We ran transition-state theory on rev-vdW-DF2//r2SCAN+rVV10 on the etch step (*Ge)2(*GeH)Ge(SH) + HF(g) + H2O(g) → (*Ge)2GeF(SH) + *GeH2 + H2O(g) (HF breaking the Ge-Ge dimer bond, with H2O as the proton's relay) on Ge(100)-(2×1) bearing one H and one SH per dimer, with the SH groups lined up along one side of the row (site atom Ge initially bonded to S (2.26 Å) and three Ge (2.45, 2.46, 2.50 Å), 1.28 nm² supercell) (remark: r2SCAN+rVV10 missed its lab check on barriers) and found that its log10 of the rate constant (s⁻¹) from the adsorbed state at 25 °C is -11.3, its log10 of the rate constant (s⁻¹) from the adsorbed state at 250 °C is -1.5 and its log10 of the rate constant (s⁻¹) from the adsorbed state at 600 °C is 3.6.

When the etch step (*O)2SiCl2 + HCl(g) + H2O(g) → (*O)SiCl3 + *OH + H2O(g) (HCl breaking the Si-O back bond, with H2O as the proton's relay) on hydroxylated α-quartz SiO2(0001) (9.7 geminal silanols/nm²) (lateral cell size: 1.44 nm²) is calculated with transition-state theory on r2SCAN+rVV10 (remark: this method missed its lab check on barriers; a lower path may exist; a proton is already shared or passed in the adsorbed state), the log10 of the rate constant in s⁻¹ for reaction from the adsorbed state at 25 °C is -24.4, the log10 of the rate constant in s⁻¹ for reaction from the adsorbed state at 250 °C is -9.1 and the log10 of the rate constant in s⁻¹ for reaction from the adsorbed state at 600 °C is -1.0.

When the etch step (*NH)(*O)SiF2 + HF(g) + HF(g) → (*O)SiF3···*NH2 + HF(g) (HF adding across the Si-N back bond, with a second HF as the proton's relay; once the site has reacted with 1 HF) on amorphous Si2N2O terminated with 1.7 NH2, 3.4 OH and 3.4 NH groups per nm² (site: Si, initial bonds (Å): F 1.58, F 1.60, O 1.62, N 1.68, cell area (nm²): 1.18) is calculated with transition-state theory on r2SCAN+rVV10 (remark: this method missed its lab check on barriers; a higher saddle may lie on the way; a proton is already shared or passed in the adsorbed state; its edge-sharing tetrahedra may be unusually reactive; one patch of a glass that a learned potential made; one site of one small amorphous model; the surface is metastable, as it has a lower form), the log10 of the rate constant in s⁻¹ for reaction from the adsorbed state at 25 °C is -10.5, the log10 of the rate constant in s⁻¹ for reaction from the adsorbed state at 250 °C is -0.8 and the log10 of the rate constant in s⁻¹ for reaction from the adsorbed state at 600 °C is 4.4.

We ran transition-state theory on HSE06-D3(BJ)//r2SCAN+rVV10 on the reaction Si-H* + V(NMe2)4 → Si-V(NMe2)3* + HNMe2 (ligand exchange on a hydrogen-ended surface) on Si(100) (2×1) surface with two H per dimer, one on each dimer atom (1.18 nm² simulation cell) (remark: not checked against measurements; a lower path may exist) and found that its log10 of the rate constant in s⁻¹ from the adsorbed state at 100 °C is 2.2, its log10 of the rate constant in s⁻¹ from the adsorbed state at 200 °C is 4.4, its log10 of the rate constant in s⁻¹ from the adsorbed state at 300 °C is 5.8 and its log10 of the rate constant in s⁻¹ from the adsorbed state at 400 °C is 6.8.

When the reaction Si-H* + InMe3 → Si-InMe2* + CH4 (ligand exchange on a hydrogen-ended surface) on Si0.5Ge0.5(100)-(2×1) slab whose dimer atoms each carry one H (1.22 nm² simulation cell) is calculated with transition-state theory on r2SCAN+rVV10 (remark: not checked against measurements; one random arrangement of the alloy), the log10 of the rate constant in s⁻¹ from the adsorbed state at 300 °C is 3.6 and the log10 of the rate constant in s⁻¹ from the adsorbed state at 400 °C is 4.9.

We ran transition-state theory on HSE06-D3(BJ)//r2SCAN+rVV10 with a ωB97M-V cluster correction on the reaction N-H* + Al(NMe2)3 → N-Al(NMe2)2* + HNMe2 (first ligand exchange) on (0001) surface of β-Si3N4 covered with NH2 (6.0 nm⁻²) and NH (6.0 nm⁻²) (computational cell spanning 1.50 nm^2) (remark: r2SCAN+rVV10 missed its lab check on barriers; the products lie above the transition state) and found that its log10 of the rate constant (s⁻¹) for reaction from the adsorbed state at 100 °C is 3.6, its log10 of the rate constant (s⁻¹) for reaction from the adsorbed state at 200 °C is 5.4, its log10 of the rate constant (s⁻¹) for reaction from the adsorbed state at 300 °C is 6.6 and its log10 of the rate constant (s⁻¹) for reaction from the adsorbed state at 400 °C is 7.5.

When the reaction In (adatom) + Ge (top layer) → In (top layer) + Ge (adatom) (an adatom's exchange into the top layer) on clean Ge(001)-(2×1) (2.56 nm² simulation cell) is calculated with transition-state theory on HSE06-D3(BJ)//r2SCAN+rVV10 (remark: not checked against measurements; its electronic state is in doubt; may be too high, as neighbouring dimers tilt alike at a saddle), the log10 of the rate coefficient for crossing the barrier, in s⁻¹, at 300 °C is 0.5, the log10 of the rate coefficient for crossing the barrier, in s⁻¹, at 400 °C is 2.3 and the log10 of the rate coefficient for crossing the barrier, in s⁻¹, at 500 °C is 3.7.

When the reaction O-H* + AlMe2(OiPr) → O-AlMe(OiPr)* + CH4 (first ligand exchange) on hydroxylated monoclinic HfO2(-111), with 2.3 terminal OH, 2.3 bridging OH and 2.3 H2O per nm² (1.31 nm² cell) is calculated with transition-state theory on RPBE//r2SCAN+rVV10 (remark: r2SCAN+rVV10 missed its lab check on barriers; other bonds change too), the log10 of the rate constant in s⁻¹ from the adsorbed state at 100 °C is 3.7, the log10 of the rate constant in s⁻¹ from the adsorbed state at 200 °C is 5.6, the log10 of the rate constant in s⁻¹ from the adsorbed state at 300 °C is 6.8 and the log10 of the rate constant in s⁻¹ from the adsorbed state at 400 °C is 7.6.